Computed values

With r2SCAN+rVV10, we obtain for C12H14N4 (P-1, no. 2) a linear pressure coefficient of E_g of -119 meV/GPa, a calculated derivative of the band gap with respect to ln V of 1.98 eV, a calculated hydrostatic deformation potential of the lowest direct gap (dE/d ln V) of 2.17 eV and a bulk modulus of 16.7 GPa. Calculations on YHCl2 (P63/mmc, no. 194) with r2SCAN+rVV10 shifted to the HSE06 gap yield an energy at which direct absorption first reaches 1 per micrometre of 5.37 eV, a calculated absorption edge offset above E_g of 0.00 eV, an energy at which direct absorption first reaches 10 per micrometre of 5.48 eV, a 589 nm absorption coefficient due to k-conserving transitions of 0.00 per μm and an ideal solar cell efficiency η (thickness L = 0.5 μm, direct absorption) of 0.0 %. Calculations on the nickel iridium telluride Ni2IrTe6 (C2/m, no. 12) with r2SCAN+rVV10 yield a C11 of 150 GPa, a C12 of 49.0 GPa, a C13 of 32.5 GPa, a C22 of 145 GPa, a C23 of 25.1 GPa and a C33 of 56.0 GPa. Calculations on WGdO4Cl (C2/m, no. 12) with r2SCAN meta-GGA yield a ⟨q_Bader⟩(Gd) of 2.26 e, a ⟨q_Bader⟩(W) of 3.00 e, a ⟨q_Bader⟩(O) of -1.13 e and a ⟨q_Bader⟩(Cl) of -0.74 e.